Relaxed structures from a DFT study of these cases:
- a top Si atom (originally bonded to 4 O) carrying 2 HCOO (the surface has 2 H on its O atoms) on amorphous SiO2 with 1.4 free OH per nm²
- a top Si atom (originally bonded to 4 O) carrying 3 HCOO (the surface has 3 H on its O atoms) on amorphous SiO2 with 1.4 free OH per nm²
- the reaction Si(HCOO)2* + HCOOH(g) → Si(HCOO)3* + H* (on O) at a top Si atom (originally bonded to 4 O) on amorphous SiO2 with 1.4 free OH per nm²

They can include metastable forms and reference structures, such as a clean host or a free molecule. Learned potentials proposed many of the starting structures, and made any amorphous part.

A slab (C3H14O64Si29), relaxed in r2SCAN+rVV10 with the first 34 atoms held:
110
Lattice="12.0481 0 0 -0.1842 12.0409 0 0 0 30" pbc="T T F"
H 6.495 8.504 6
H 1.397 2.37 6.221
H 5.891 4.253 6.189
H 11.44 11.547 6.235
O 0.269 11.591 6.618
O 0.771 2.226 6.933
O 8.161 3.645 7.092
H 10.633 4.226 7.212
Si 6.606 3.958 7.436
Si 6.571 8.685 7.449
Si 0.771 0.764 7.654
O 7.192 10.182 7.744
H 2.94 4.14 7.884
Si 9.444 3.98 8.027
O 5.941 2.668 8.148
O 7.549 7.546 8.092
O 5.076 8.57 8.086
O 2.237 0.405 8.21
O 6.488 5.182 8.481
O 9.145 0.083 8.704
O 11.695 0.874 8.784
O 9.067 5.368 8.81
O 3.884 10.753 8.875
O 9.703 2.679 8.951
Si 7.654 6.183 8.968
Si 7.948 10.878 9.001
Si 3.326 0.06 9.346
Si 10.2 1.178 9.301
Si 4.285 9.267 9.312
O 8.806 9.659 9.647
O 2.968 8.441 9.835
O 6.863 11.426 10.101
O 5.329 9.28 10.562
O 2.308 11.819 10.685
Si 3.036 4.288 9.37
O 3.087 5.881 9.534
O 4.466 1.141 9.631
Si 5.358 2.463 9.624
O 4.411 3.698 10.024
O 1.816 3.647 10.237
O 7.342 6.401 10.547
O 6.658 2.343 10.579
Si 2.897 7.041 10.615
O 10.334 1.044 10.884
O 1.469 6.895 11.324
Si 9.126 9.444 11.254
O 9.065 3.188 11.587
O 4.155 7.074 11.644
O 11.733 3.155 11.664
Si 1.285 3.337 11.749
O 9.014 7.9 11.748
O 10.565 10.037 11.652
Si 7.045 11.513 11.698
Si 7.661 2.45 11.807
Si 10.416 2.297 11.924
Si 5.035 8.415 11.934
Si 7.67 6.993 12.024
O 7.983 10.272 12.068
Si 1.97 0.281 12.153
O 8.101 0.843 12.212
O 1.962 1.929 12.245
H 10.786 6.788 12.47
O 6.457 7.957 12.519
O 0.283 11.801 12.473
O 11.351 6.019 12.62
O 5.717 11.744 12.581
O 1.53 4.658 12.708
Si 0.91 6.197 12.678
O 4.173 9.359 12.889
Si 11.23 10.713 12.986
O 6.889 3.01 13.072
O 7.873 5.88 13.171
O 2.801 11.67 13.24
O 10.276 1.665 13.371
O -0.03 9.522 13.746
Si 9.098 0.572 13.929
O 1.345 7.206 13.882
Si 3.518 10.386 13.94
O 10.007 11.357 13.878
Si 5.95 11.926 14.234
O 5.702 5.893 14.436
O 7.546 11.562 14.385
Si 7.076 2.545 14.635
Si 1.051 8.658 14.609
H 8.281 9.744 14.596
Si 7.52 5.438 14.74
O 8.726 8.886 14.688
O 5.913 1.402 14.811
H 5.104 5.258 14.845
O 2.413 9.545 14.765
O 4.768 10.986 14.837
O 8.475 1.786 14.899
H 5.524 6.807 14.879
O 9.222 4.917 14.979
O 6.965 3.981 15.349
C 10.166 5.719 15.265
H 11.152 5.256 15.358
O 10.07 6.952 15.447
O 5.17 8.059 15.606
O 7.575 6.605 15.863
Si 8.385 7.998 15.995
H 11.678 7.94 16.092
O 0.489 8.388 16.094
C 5.745 8.8 16.401
O 7.015 8.934 16.6
H 5.148 9.465 17.037
O 9.252 8.335 17.383
O 9.737 6.284 18.198
C 9.81 7.48 18.249
H 10.353 8.034 19.026

A slab (C3H14O64Si29), relaxed in r2SCAN+rVV10 with the first 34 atoms held:
110
Lattice="12.0481 0 0 -0.1842 12.0409 0 0 0 30" pbc="T T F"
H 6.495 8.504 6
H 1.397 2.37 6.221
H 5.891 4.253 6.189
H 11.44 11.547 6.235
O 0.269 11.591 6.618
O 0.771 2.226 6.933
O 8.161 3.645 7.092
H 10.633 4.226 7.212
Si 6.606 3.958 7.436
Si 6.571 8.685 7.449
Si 0.771 0.764 7.654
O 7.192 10.182 7.744
H 2.94 4.14 7.884
Si 9.444 3.98 8.027
O 5.941 2.668 8.148
O 7.549 7.546 8.092
O 5.076 8.57 8.086
O 2.237 0.405 8.21
O 6.488 5.182 8.481
O 9.145 0.083 8.704
O 11.695 0.874 8.784
O 9.067 5.368 8.81
O 3.884 10.753 8.875
O 9.703 2.679 8.951
Si 7.654 6.183 8.968
Si 7.948 10.878 9.001
Si 3.326 0.06 9.346
Si 10.2 1.178 9.301
Si 4.285 9.267 9.312
O 8.806 9.659 9.647
O 2.968 8.441 9.835
O 6.863 11.426 10.101
O 5.329 9.28 10.562
O 2.308 11.819 10.685
Si 3.038 4.292 9.379
O 4.464 1.142 9.634
Si 5.362 2.459 9.62
O 3.071 5.881 9.586
O 4.417 3.697 10.027
O 1.814 3.644 10.234
O 6.7 2.319 10.516
O 7.34 6.411 10.54
Si 2.881 7.058 10.652
O 10.347 1.055 10.884
Si 9.123 9.439 11.262
O 1.468 6.935 11.398
O 9.068 3.196 11.614
O 11.734 3.187 11.679
O 4.149 7.095 11.681
O 10.566 10.027 11.669
Si 7.052 11.521 11.7
Si 7.656 2.454 11.777
Si 1.291 3.361 11.755
O 8.993 7.904 11.794
Si 10.427 2.308 11.921
Si 5.039 8.443 11.946
Si 7.648 6.986 12.024
Si 1.978 0.303 12.149
O 7.993 10.286 12.075
O 8.12 0.855 12.198
O 1.958 1.946 12.24
O 6.467 7.99 12.505
O 0.291 11.811 12.466
O 5.736 11.772 12.59
O 1.556 4.68 12.705
O 11.359 5.996 12.724
Si 0.912 6.213 12.751
H 10.781 6.752 12.882
O 4.194 9.404 12.891
O 6.783 3.008 12.973
Si 11.231 10.738 12.987
O 7.714 5.825 13.154
O 2.825 11.722 13.233
O 10.314 1.662 13.368
H 4.864 5.855 13.749
O -0.044 9.571 13.803
Si 9.071 0.611 13.907
Si 3.546 10.444 13.936
O 9.992 11.371 13.876
O 1.314 7.241 13.957
Si 5.961 11.973 14.249
O 7.558 11.649 14.409
O 5.4 6.134 14.494
Si 7.012 2.631 14.552
Si 6.932 5.625 14.621
Si 1.071 8.718 14.65
H 10.614 3.492 14.658
O 2.436 9.598 14.734
O 5.896 1.454 14.799
O 8.453 1.921 14.786
O 4.789 11.019 14.844
O 9.85 7.678 14.969
O 6.898 4.08 15.217
C 10.73 4.365 15.306
H 9.641 9.684 15.441
O 9.628 5.035 15.471
O 7.681 6.528 15.705
C 9.537 8.64 15.736
O 11.812 4.634 15.829
O 0.601 8.572 16.175
Si 9.21 6.495 16.344
H 0.015 7.854 16.458
H 11.477 5.767 16.619
O 9.084 8.286 16.865
O 10.936 6.585 17.006
O 8.65 5.801 17.845
H 10.864 6.535 18.04
C 9.149 5.843 19.044
O 10.251 6.283 19.356
H 8.476 5.427 19.801

A slab (C3H14O64Si29), relaxed in r2SCAN+rVV10 with the first 34 atoms held:
110
Lattice="12.0481 0 0 -0.1842 12.0409 0 0 0 30" pbc="T T F"
H 6.495 8.504 6
H 1.397 2.37 6.221
H 5.891 4.253 6.189
H 11.44 11.547 6.235
O 0.269 11.591 6.618
O 0.771 2.226 6.933
O 8.161 3.645 7.092
H 10.633 4.226 7.212
Si 6.606 3.958 7.436
Si 6.571 8.685 7.449
Si 0.771 0.764 7.654
O 7.192 10.182 7.744
H 2.94 4.14 7.884
Si 9.444 3.98 8.027
O 5.941 2.668 8.148
O 7.549 7.546 8.092
O 5.076 8.57 8.086
O 2.237 0.405 8.21
O 6.488 5.182 8.481
O 9.145 0.083 8.704
O 11.695 0.874 8.784
O 9.067 5.368 8.81
O 3.884 10.753 8.875
O 9.703 2.679 8.951
Si 7.654 6.183 8.968
Si 7.948 10.878 9.001
Si 3.326 0.06 9.346
Si 10.2 1.178 9.301
Si 4.285 9.267 9.312
O 8.806 9.659 9.647
O 2.968 8.441 9.835
O 6.863 11.426 10.101
O 5.329 9.28 10.562
O 2.308 11.819 10.685
Si 3.053 4.29 9.37
O 3.122 5.88 9.545
O 4.469 1.137 9.636
Si 5.367 2.455 9.622
O 4.423 3.689 10.032
O 1.824 3.646 10.221
O 6.701 2.325 10.528
O 7.333 6.397 10.541
Si 2.886 7.041 10.618
O 10.351 1.061 10.886
O 1.445 6.861 11.297
Si 9.12 9.442 11.26
O 9.08 3.203 11.612
O 11.752 3.181 11.678
Si 1.31 3.351 11.741
O 4.125 7.097 11.675
O 10.567 10.019 11.682
Si 7.053 11.529 11.701
Si 7.667 2.464 11.782
O 8.976 7.911 11.772
Si 10.437 2.313 11.927
Si 5.025 8.434 11.947
Si 7.644 6.989 12.017
Si 1.983 0.296 12.149
O 7.996 10.296 12.076
O 8.121 0.864 12.201
O 1.974 1.938 12.235
O 6.455 7.981 12.504
O 0.295 11.808 12.469
O 5.735 11.78 12.592
O 1.604 4.665 12.689
Si 0.942 6.194 12.695
O 11.398 5.988 12.752
O 4.186 9.392 12.909
O 6.812 3.026 12.989
Si 11.226 10.751 12.989
O 7.731 5.839 13.164
H 10.839 6.621 13.238
O 2.813 11.703 13.241
O 10.321 1.667 13.373
O 1.432 7.273 13.824
O -0.059 9.578 13.832
Si 9.081 0.616 13.915
O 9.989 11.37 13.876
H 4.774 5.573 13.984
Si 3.543 10.435 13.953
Si 5.961 11.986 14.25
H 10.178 8.542 14.443
O 7.557 11.661 14.41
O 5.397 6.099 14.489
Si 7.046 2.639 14.566
Si 6.939 5.628 14.614
O 10.026 7.6 14.579
Si 1.086 8.677 14.592
O 5.911 1.474 14.802
O 8.474 1.917 14.811
O 2.421 9.594 14.769
O 4.783 11.036 14.848
H 11.101 3.836 15.24
O 6.965 4.099 15.232
C 10.941 4.888 15.491
O 9.802 5.35 15.463
O 7.645 6.607 15.68
O -0.007 5.501 15.8
Si 9.11 7.241 15.904
H -0.08 6.479 15.981
O 0.49 8.202 16.025
O 8.559 8.846 16.241
H 11.838 8.776 16.413
C 9.301 9.837 16.654
O 10.514 9.823 16.785
H 8.707 10.73 16.883
O 9.944 6.946 17.325
C 9.634 7.341 18.579
O 8.576 7.769 18.928
H 10.501 7.193 19.237

A slab (C3H14O64Si29), relaxed in r2SCAN+rVV10 with the first 34 atoms held:
110
Lattice="12.0481 0 0 -0.1842 12.0409 0 0 0 30" pbc="T T F"
H 6.495 8.504 6
H 1.397 2.37 6.221
H 5.891 4.253 6.189
H 11.44 11.547 6.235
O 0.269 11.591 6.618
O 0.771 2.226 6.933
O 8.161 3.645 7.092
H 10.633 4.226 7.212
Si 6.606 3.958 7.436
Si 6.571 8.685 7.449
Si 0.771 0.764 7.654
O 7.192 10.182 7.744
H 2.94 4.14 7.884
Si 9.444 3.98 8.027
O 5.941 2.668 8.148
O 7.549 7.546 8.092
O 5.076 8.57 8.086
O 2.237 0.405 8.21
O 6.488 5.182 8.481
O 9.145 0.083 8.704
O 11.695 0.874 8.784
O 9.067 5.368 8.81
O 3.884 10.753 8.875
O 9.703 2.679 8.951
Si 7.654 6.183 8.968
Si 7.948 10.878 9.001
Si 3.326 0.06 9.346
Si 10.2 1.178 9.301
Si 4.285 9.267 9.312
O 8.806 9.659 9.647
O 2.968 8.441 9.835
O 6.863 11.426 10.101
O 5.329 9.28 10.562
O 2.308 11.819 10.685
Si 3.036 4.286 9.374
O 4.467 1.14 9.631
Si 5.362 2.461 9.625
O 3.092 5.878 9.551
O 4.411 3.695 10.026
O 1.813 3.647 10.24
O 7.343 6.401 10.546
O 6.667 2.346 10.571
Si 2.887 7.044 10.623
O 10.342 1.04 10.882
O 1.457 6.902 11.328
Si 9.127 9.439 11.253
O 9.07 3.177 11.611
O 11.728 3.158 11.675
O 4.139 7.08 11.671
O 9.019 7.891 11.736
O 10.566 10.026 11.656
Si 7.047 11.512 11.701
Si 7.66 2.441 11.81
Si 1.28 3.339 11.753
Si 10.42 2.282 11.935
Si 5.031 8.43 11.934
Si 7.676 6.99 12.028
O 7.979 10.262 12.065
Si 1.97 0.28 12.155
O 8.107 0.837 12.2
O 1.953 1.927 12.244
H 10.792 6.802 12.451
O 6.44 7.934 12.505
O 0.29 11.781 12.481
O 5.722 11.751 12.586
O 1.53 4.664 12.706
O 11.353 6.046 12.665
Si 0.913 6.205 12.691
O 4.179 9.375 12.892
Si 11.233 10.696 12.993
O 6.868 2.995 13.064
O 7.821 5.844 13.153
O 2.81 11.682 13.239
O 10.302 1.619 13.369
H 5.288 5.886 13.641
O -0.034 9.498 13.755
Si 9.106 0.549 13.94
O 1.374 7.208 13.89
Si 3.529 10.404 13.946
O 10.004 11.316 13.892
Si 5.962 11.94 14.242
O 7.554 11.565 14.382
O 5.677 5.916 14.523
H 8.294 9.539 14.454
Si 7.097 2.559 14.632
O 8.474 8.594 14.554
Si 1.07 8.66 14.618
O 5.937 1.412 14.831
Si 7.487 5.488 14.757
O 2.42 9.56 14.763
O 4.773 11.006 14.842
O 8.497 1.79 14.883
H 5.508 6.843 14.95
O 9.278 5.075 14.961
O 7.061 3.994 15.339
H 11.179 5.437 15.447
C 10.165 5.845 15.409
O 5.179 8.113 15.632
O 10.029 7.032 15.824
O 7.532 6.595 15.918
Si 8.379 7.997 16.091
O 0.527 8.395 16.11
H 11.678 8.033 16.152
C 5.746 8.841 16.444
O 7.008 8.954 16.691
O 9.517 9.314 16.87
H 5.141 9.522 17.056
O 8.774 7.65 17.973
C 9.456 8.706 17.979
H 9.964 9.077 18.869

A slab (C3H14O64Si29), relaxed in r2SCAN+rVV10 with the first 34 atoms held:
110
Lattice="12.0481 0 0 -0.1842 12.0409 0 0 0 30" pbc="T T F"
H 6.495 8.504 6
H 1.397 2.37 6.221
H 5.891 4.253 6.189
H 11.44 11.547 6.235
O 0.269 11.591 6.618
O 0.771 2.226 6.933
O 8.161 3.645 7.092
H 10.633 4.226 7.212
Si 6.606 3.958 7.436
Si 6.571 8.685 7.449
Si 0.771 0.764 7.654
O 7.192 10.182 7.744
H 2.94 4.14 7.884
Si 9.444 3.98 8.027
O 5.941 2.668 8.148
O 7.549 7.546 8.092
O 5.076 8.57 8.086
O 2.237 0.405 8.21
O 6.488 5.182 8.481
O 9.145 0.083 8.704
O 11.695 0.874 8.784
O 9.067 5.368 8.81
O 3.884 10.753 8.875
O 9.703 2.679 8.951
Si 7.654 6.183 8.968
Si 7.948 10.878 9.001
Si 3.326 0.06 9.346
Si 10.2 1.178 9.301
Si 4.285 9.267 9.312
O 8.806 9.659 9.647
O 2.968 8.441 9.835
O 6.863 11.426 10.101
O 5.329 9.28 10.562
O 2.308 11.819 10.685
Si 2.994 4.286 9.381
O 4.474 1.142 9.649
Si 5.351 2.485 9.62
O 3.029 5.878 9.575
O 4.37 3.696 10.017
O 1.773 3.644 10.257
O 6.698 2.498 10.495
O 7.346 6.416 10.54
Si 2.88 7.055 10.643
O 10.368 1.048 10.891
Si 9.173 9.457 11.237
O 1.461 6.928 11.394
O 10.647 9.982 11.614
O 9.105 3.182 11.726
O 4.146 7.099 11.665
O 9.033 7.915 11.747
Si 7.11 11.56 11.691
Si 7.653 2.472 11.769
O 11.736 3.123 11.78
Si 1.284 3.329 11.785
Si 5.055 8.426 11.939
O 8.059 0.907 12.037
Si 10.422 2.228 12.014
Si 7.687 7.007 12.004
O 8.067 10.314 12.079
Si 2.029 0.288 12.166
O 2 1.93 12.263
H 10.865 6.817 12.487
O 6.477 7.956 12.513
O 0.361 11.764 12.495
O 1.556 4.659 12.735
O 5.828 11.688 12.667
O 11.394 6.084 12.83
Si 0.973 6.204 12.765
O 4.25 9.372 12.94
O 6.774 3.032 12.973
Si 11.305 10.664 12.954
O 7.881 5.859 13.118
O 2.897 11.704 13.243
O 10.399 1.555 13.461
O 0.059 9.461 13.714
O 10.092 11.243 13.861
O 1.479 7.198 13.963
H 8.458 9.696 14.008
Si 3.627 10.442 13.967
Si 9.336 0.572 14.335
Si 6.068 11.971 14.291
H 10.107 5.377 14.37
Si 7.069 2.651 14.527
O 8.728 8.912 14.519
O 7.676 11.637 14.524
Si 1.167 8.678 14.616
Si 7.902 5.455 14.706
O 5.972 1.456 14.821
O 8.489 1.973 14.781
O 2.509 9.593 14.788
O 4.873 11.015 14.896
O 9.465 5.22 15.077
O 7.042 4.135 15.194
O 7.259 6.701 15.538
O 10.007 0.491 16.004
O 0.606 8.493 16.125
Si 8.815 9.08 16.091
H 11.773 8.116 16.22
H 6.837 6.482 16.373
O 9.785 10.355 16.597
O 9.755 7.862 16.669
C 9.995 11.597 16.796
O 7.395 9.273 16.884
C 9.52 6.847 17.54
C 6.852 10.344 17.505
H 10.395 6.19 17.583
O 7.402 11.391 17.691
H 5.827 10.111 17.812
H 10.431 11.843 17.765
O 8.517 6.71 18.17
